DFT results

With r²SCAN ΔSCF on HSE06 geometries, we obtain for an O atom (bonded to 2 Si at 1.61 to 1.62 Å with an angle of 132°; 4.5 Å from the defect's centre; 0.5 Å into the amorphous SiO2 from the interface) at In on Si's site with added H (charge 0; 3.2 Å into the Si from the interface) in a stack of (001)Si/SiO₂ structure (remark: atoms' shifts narrowly missed their lab check; one small model of the interface) an O 1s CLS vs. the same atom with the defect absent of 0.16 eV.